First-principles data

Crystal & Space group & Case & Method & Result \\
\hline
ordered Sn0.5Ge0.5Se & Pm, no. 6 & +0.75% uniaxial strain along [010] & r2SCAN+rVV10 & hole effective mass mh* harmonically averaged over directions 0.328 m_e; ΔE vs. the undeformed cell 0.208 meV atom⁻¹; uniaxial tensile stress (negative in compression) 0.375 GPa \\
Hg2Pb3SSe4 & R3m, no. 160 & - & r2SCAN & hole effective mass mh* harmonically averaged over directions 0.618 m_e \\